First-principles data

- Ba7Ge3N2 in Cmmm: r2SCAN meta-GGA net magnetic moment 0.00 μB per atom
- U-Co compound U6Co in I4/mcm, tetragonal: r2SCAN meta-GGA net magnetic moment 0.24 μB per atom